With r2SCAN with HSE06 band edges, we obtain for Ti on Zr's site in Pb4Zr3TiO12 (P1) (site 1a at 0.14 0.69 0.37, in the growth that favours it most) a formation energy with Fermi level in mid gap of 0.02 eV.
Calculations on Y_i in tetragonal YOF (P4/nmm) (in the growth that favours it most) with r2SCAN with HSE06 band edges yield a formation energy with Fermi level in mid gap of 2.32 eV.
With r2SCAN with HSE06 band edges, we obtain for S_As in ZnGaAsS (R3m) (in the growth that favours it most) a formation energy with Fermi level in mid gap of 0.48 eV.
Calculations on F_S in Dy2OS2 (P2_1/c) (site 4e at 0.18 0.63 0.58, in the growth that favours it most) with r2SCAN with HSE06 band edges yield a formation energy with Fermi level in mid gap of 0.22 eV.
Calculations on interstitial F in CaSnF6 (Fm-3m) (in the growth that favours it most) with r2SCAN with HSE06 band edges yield a formation energy with Fermi level in mid gap of 0.71 eV.
With r2SCAN with HSE06 band edges, we obtain for Li_Sr in SrHg2O2Cl2 (P2_1/c) (in equilibrium with the phases into which the crystal would decompose) (remark: further charges may be stable) a formation energy with Fermi level in mid gap of 1.65 eV.
With r2SCAN with HSE06 band edges, we obtain for Cl on O's site in SrZr4(PO4)6 (R-3) (site 18f at 0.06 0.22 0.4, in the growth that favours it most) a formation energy with Fermi level in mid gap of 0.97 eV.
Calculations on O_i in Ruddlesden-Popper Ca3Ti2O7 (in the growth that favours it most) with r2SCAN with HSE06 band edges yield a formation energy with Fermi level in mid gap of 1.73 eV.